Computed values

In the lab, unstrained NaNO2 (Imm2) shows a static permittivity of 8 (single crystal, 300 K, largest value). ferroelectric NaNO2 (+0.8% uniaxial strain along [001]) was studied in PBEsol, where its static dielectric constant equals 5.0.
When unstrained CdS (hexagonal, P63mc) is measured, the static permittivity is 10 (at 1 MHz). Within PBE, zinc blende CdS (-1% biaxial strain in the (001) plane) (remark: doubtful) is found to have a static dielectric constant of 10.2.